Br-substituted a-HfO2 that started with 6.7 OH per nm², with 0.8 Br per nm² replacing OH, recoil ejection of HfBr from the surface, single trajectory, 15.79 eV kick to the whole HfBr group along the outward normal (6 Hf-O surface bonds, Hf 2.37 Å below the topmost atom), 1.19 nm² cell at 0 K, fragment taken as the kicked atoms with the ligands they carried, less any lost on the way | r2SCAN molecular dynamics (remark: may be off, as the trajectory didn't conserve energy well; a learned potential made the glass) | rise of the departing fragment (at 16.3 fs) 0.55 Å | rise of the departing fragment (at 32.8 fs) 1.04 Å | rise of the departing fragment (at 50.8 fs) 1.53 Å | rise of the departing fragment (at 70.3 fs) 2.02 Å | rise of the departing fragment (at 91.3 fs) 2.52 Å | rise of the departing fragment (at 118.3 fs) 3.01 Å